At the r²SCAN level, Rh (elemental rhodium) (Fm-3m) (tensile loading in the [111] direction, uniaxial stress state) (remark: run without spin, though a magnetic state lies lower at the highest stress; past the first instability in r2SCAN) shows a transverse strain (along [1-10], at 25% tensile strain) of -3.2 %.
At the r²SCAN level, CdTe (cadmium(II) telluride) (F-43m) (tensile loading in the [100] direction, uniaxial stress state) shows a transverse strain (along [010], at 1% tensile strain) of -0.4 %, a transverse strain (along [010], at 2.5% tensile strain) of -1.0 %, a transverse strain (along [010], at 5% tensile strain) of -1.9 %, a transverse strain (along [010], at 7.5% tensile strain) of -2.8 %, a transverse strain (along [010], at 10% tensile strain) of -3.7 % and a transverse strain (along [010], at 12.5% tensile strain) of -4.5 %.
At the r²SCAN level, C (carbon) (Fd-3m) (compressive loading in the [111] direction, uniaxial stress state) shows a transverse strain (along [1-10], at 0.8% compressive strain) of 0.0 %, a transverse strain (along [1-10], at 2% compressive strain) of 0.1 %, a transverse strain (along [1-10], at 4% compressive strain) of 0.2 %, a transverse strain (along [1-10], at 6% compressive strain) of 0.4 %, a transverse strain (along [1-10], at 8% compressive strain) of 0.5 % and a transverse strain (along [1-10], at 10% compressive strain) of 0.7 %.
According to r²SCAN, GaAs (F-43m) (under a constant hydrostatic pressure of 4 GPa, in tension along [100], other stresses relaxed, stress and strain counted from the hydrostatic state) has a transverse strain (perpendicular to the load and to [010], at 1% tensile strain) of -0.3 %, a transverse strain (perpendicular to the load and to [010], at 2.5% tensile strain) of -0.8 %, a transverse strain (perpendicular to the load and to [010], at 5% tensile strain) of -1.5 %, a transverse strain (perpendicular to the load and to [010], at 7.5% tensile strain) of -2.2 %, a transverse strain (perpendicular to the load and to [010], at 10% tensile strain) of -2.8 % and a transverse strain (perpendicular to the load and to [010], at 12.5% tensile strain) of -3.3 %.
At the r²SCAN level, Ge (germanium) (Fd-3m) (compressive loading in the [111] direction, uniaxial stress state) shows a transverse strain (perpendicular to the load and to [1-10], at 20% compressive strain) of 6.6 %.
According to r²SCAN, an ordered alloy with Si substituting for 1 of 8 N atoms in AlN (aluminium nitride) (P63mc) (B4 parent lattice, cell formula Al8N7Si, cell symmetry P3m1, total charge 0, tensile axis [0001], uniaxial stress conditions) (remark: run without spin, though a magnetic state lies lower at the highest stress) has a transverse strain (perpendicular to the load and to [2-1-10], at 10.4% tensile strain) of -1.6 %, a transverse strain (perpendicular to the load and to [2-1-10], at 10.7% tensile strain) of -1.6 % and a transverse strain (perpendicular to the load and to [2-1-10], at 11% tensile strain) of -1.6 %.
At the r²SCAN level, NbN (Fm-3m) (in tension along [111], other stresses relaxed) (remark: in r2SCAN the structure is unstable, or nearly so, even before it's strained) shows a transverse strain (perpendicular to the load and to [1-10], at 1% tensile strain) of -0.4 %, a transverse strain (perpendicular to the load and to [1-10], at 2.5% tensile strain) of -1.0 %, a transverse strain (perpendicular to the load and to [1-10], at 5% tensile strain) of -1.9 %, a transverse strain (perpendicular to the load and to [1-10], at 7.5% tensile strain) of -2.8 %, a transverse strain (perpendicular to the load and to [1-10], at 10% tensile strain) of -3.7 % and a transverse strain (perpendicular to the load and to [1-10], at 12.5% tensile strain) of -4.6 %.
According to r²SCAN, InP (indium monophosphide) (F-43m) (tensile loading in the [111] direction, uniaxial stress state) has a transverse strain (along [1-10], at 1% tensile strain) of -0.2 %, a transverse strain (along [1-10], at 2.5% tensile strain) of -0.5 %, a transverse strain (along [1-10], at 5% tensile strain) of -1.0 %, a transverse strain (along [1-10], at 7.5% tensile strain) of -1.4 %, a transverse strain (along [1-10], at 10% tensile strain) of -1.7 % and a transverse strain (along [1-10], at 12.5% tensile strain) of -1.9 %.
At the r²SCAN level, IrO2 (P42/mnm) (rutile-type structure, in tension along [100], other stresses relaxed) (remark: run without spin, though a magnetic state lies lower at the highest stress) shows a transverse strain (perpendicular to the load and to [010], at 30% tensile strain) of -2.0 %, a transverse strain (perpendicular to the load and to [010], at 32.5% tensile strain) of -1.9 %, a transverse strain (perpendicular to the load and to [010], at 35% tensile strain) of -1.9 % and a transverse strain (perpendicular to the load and to [010], at 37.5% tensile strain) of -1.9 %.
According to r²SCAN, CoSi2 (cobalt disilicide) (Fm-3m) (fluorite, under uniaxial compressive stress in the [110] direction) (remark: past the first instability in r2SCAN) has a transverse strain (along [001], at 14% compressive strain) of 9.1 %, a transverse strain (along [001], at 16% compressive strain) of 9.8 %, a transverse strain (along [001], at 18% compressive strain) of 10.4 %, a transverse strain (along [001], at 20% compressive strain) of 11.1 %, a transverse strain (along [001], at 21% compressive strain) of 11.4 % and a transverse strain (along [001], at 22% compressive strain) of 11.6 %.
According to r²SCAN, TiSi2 (titanium disilicide) (Fddd) (C54-type structure, setting with b < a < c, [110] tensile loading, remaining stresses relaxed to zero) has a transverse strain (perpendicular to the load and to [001], at 1% tensile strain) of -0.1 %, a transverse strain (perpendicular to the load and to [001], at 2.5% tensile strain) of -0.3 %, a transverse strain (perpendicular to the load and to [001], at 5% tensile strain) of -0.5 %, a transverse strain (perpendicular to the load and to [001], at 7.5% tensile strain) of -0.7 %, a transverse strain (perpendicular to the load and to [001], at 10% tensile strain) of -0.8 % and a transverse strain (perpendicular to the load and to [001], at 12.5% tensile strain) of -0.9 %.
At the r²SCAN level, MoSi2 (moly disilicide) (I4/mmm) (C11b, compression ∥ [001], all other σij = 0) (remark: past the first instability in r2SCAN) shows a transverse strain (along [100], at 18% compressive strain) of 5.9 %, a transverse strain (along [100], at 20% compressive strain) of 6.9 %, a transverse strain (along [100], at 22% compressive strain) of 7.7 %, a transverse strain (along [100], at 24% compressive strain) of 8.5 %, a transverse strain (along [100], at 26% compressive strain) of 9.3 % and a transverse strain (along [100], at 28% compressive strain) of 10.2 %.
According to r²SCAN, Si3N4 (trisilicon tetranitride) (P63/m) (β-Si3N4 type, under purely uniaxial compressive stress along [0001]) (remark: past the first instability in r2SCAN) has a transverse strain (along [2-1-10], at 24% compressive strain) of 4.0 %, a transverse strain (along [2-1-10], at 25% compressive strain) of 4.6 % and a transverse strain (along [2-1-10], at 25.5% compressive strain) of 4.8 %.
At the r²SCAN level, WSi2 (tungsten silicide) (I4/mmm) (C11b, compression ∥ [110], all other σij = 0) shows a transverse strain (perpendicular to the load and to [001], at 0.8% compressive strain) of 0.1 %, a transverse strain (perpendicular to the load and to [001], at 2% compressive strain) of 0.2 %, a transverse strain (perpendicular to the load and to [001], at 4% compressive strain) of 0.5 %, a transverse strain (perpendicular to the load and to [001], at 6% compressive strain) of 0.7 %, a transverse strain (perpendicular to the load and to [001], at 8% compressive strain) of 0.9 % and a transverse strain (perpendicular to the load and to [001], at 10% compressive strain) of 1.2 %.
According to r²SCAN, TiN (titanium(III) nitride) (Fm-3m) (compressive loading in the [110] direction, uniaxial stress state) (remark: past the first instability in r2SCAN) has a transverse strain (along [001], at 20% compressive strain) of 0.1 %, a transverse strain (along [001], at 22% compressive strain) of 0.4 %, a transverse strain (along [001], at 23% compressive strain) of 0.8 %, a transverse strain (along [001], at 23.5% compressive strain) of 0.9 %, a transverse strain (along [001], at 24% compressive strain) of 1.1 % and a transverse strain (along [001], at 25.1% compressive strain) of 1.5 %.
At the r²SCAN level, Al (aluminium) (Fm-3m) ([111] tensile test at a constant confining pressure of 8 GPa, other stresses relaxed, stress and strain measured from the hydrostatically compressed state) (remark: past the first instability in r2SCAN) shows a transverse strain (along [1-10], at 35% tensile strain) of -4.0 %.